Simulation summary

HSE06 run on In3AlN4 (P-43m), +1% biaxial strain in the (001) plane finished: computed smallest direct gap = 1.483 eV
PBEsol run on LuGaSe2 (lutetium gallium selenide) (Pm) finished: volume = 21 Å³/atom
MACE-MPA-0 (machine-learned potential) run on YLu3O8 (yttrium lutetium oxide) (Cm) finished: lowest optical phonon at the zone centre (negative if imaginary) = 88.77 cm⁻¹
HSE06 run on Hf2Ru3Sn intermetallic (P-3m1) finished: formation energy = -0.9 eV/atom
HSE06 run on GeS2 (Pna2_1), in the SiS2 lattice finished: computed smallest direct gap = 3.508 eV
r2SCAN run on RhCoPd2As2 (rhodium cobalt palladium arsenide) (P-4m2) finished: lattice constant a = 3.779 Å, lattice constant c = 6.154 Å, density = 9.913 g/cm³, mean distance to the nearest neighbour = 2.400 Å
HSE06 run on trigonal AgC2N3 (P3_121), +3% uniaxial deformation along [1-100], cell otherwise fixed finished: computed smallest direct gap = 4.740 eV
PBEsol+DMFT run on Fe3Pd2 intermetallic (I4/mmm) finished: largest lasting moment of a d shell in the paramagnet = 2.466 μB, largest instantaneous moment of a d shell = 2.728 μB
r²SCAN+rVV10 run on Sn2S3 (tin sulfide) (C2/m) (remark: without LO-TO splitting) finished: highest zone-center phonon frequency = 297 cm-1
r2SCAN run on Cu2Sc2SeSTe2 (C2) finished: volume = 22 Å³/atom
SevenNet-0 (machine-learned potential) run on Zr3SnO8 (zirconium tin oxide) (I-42m) finished: volume = 12 Å³/atom
HSE06 run on Ti3Pt4 (I4/mmm), +1.6% uniaxial strain along [100], other dimensions held finished: lowest optical phonon at the zone centre (negative if imaginary) = 62.56 cm⁻¹
r2SCAN run on C2La2SiSnY4 (I4/mmm) finished: density = 5.434 g/cm³, mean distance to the nearest neighbour = 2.672 Å, lattice constant a = 6.912 Å, lattice constant c = 10.29 Å, mean distance from Y to its 2 nearest neighbours = 2.444 Å, mean distance from La to its 2 nearest neighbours = 2.572 Å
AM05 run on AgO2Rb5Te (P4/mmm) (remark: doubtful: it includes the strain energy of another functional's geometry) finished: formation energy = -0.9 eV/atom
r2SCAN run on zircon-type ScVO4 (I41/amd), at 2 GPa finished: lowest optical phonon at the zone centre (negative if imaginary) = 93.59 cm⁻¹
PET-OMAD-S (machine-learned potential) run on chalcopyrite AlCuS2 (I-42d) finished: lowest optical phonon at the zone centre (negative if imaginary) = 78.04 cm⁻¹
PET-OMat-S (machine-learned potential) run on Al4AsSb3 (Pmm2) finished: shear modulus (Hill average) = 30.21 GPa, Young's modulus (Hill average) = 76.01 GPa, Poisson's ratio (Hill average) = 0.258, Vickers hardness (empirical estimate) = 4.562 GPa, longitudinal speed of sound in a polycrystal = 4.810 km/s, transverse speed of sound in a polycrystal = 2.747 km/s
HSE06 run on Mg2AlGa3O8 (R-3m), +1.5% shear strain between [11-20] and [1-100] finished: computed band gap = 5.4 eV
rSCAN run on ZnPb2HgS4 (P-42m) (remark: doubtful: it includes the strain energy of another functional's geometry) finished: formation energy = -0.5 eV/atom
PBE0 run on LaCoH6 (R-3m), -0.5% biaxial strain in the (0001) plane finished: computed smallest direct gap = 4.141 eV
LDA run on Hg2Pb2AsP2Sb (C2) (remark: doubtful: it includes the strain energy of another functional's geometry) finished: formation energy = 0.2 eV/atom
PBEsol run on Hf2CuNi3Al2 intermetallic (P-4m2) finished: elastic constant C33 = 223.8 GPa, elastic constant C44 = 40.79 GPa, Poisson's ratio (Hill average) = 0.381, longitudinal speed of sound in a polycrystal = 4.804 km/s, transverse speed of sound in a polycrystal = 2.110 km/s, elastic Debye temperature = 295.4 K
PBEsol+SOC run on Br2CoF2K2 (C2/m) finished: largest spin moment on one atom = 2.539 μB, largest orbital moment on one atom, in size = 0.191 μB
rVV10 run on ZnAu2F8 (C2/m) (remark: doubtful) finished: mean electron effective mass = 1.19 m_e